formula & system & functional & shortest Zn-Ru distance [Å] & Bader charge of the Zn solute [e] & expansion normal to the boundary, relative to the clean one [Å] \\
\hline
Zn solute at the (112̄4)[11̄00] STGB in hcp Ru & replacing Ru, 3.1 solute atoms per nm² & r2SCAN meta-GGA & 2.74 & 0.31 & 0.02 \\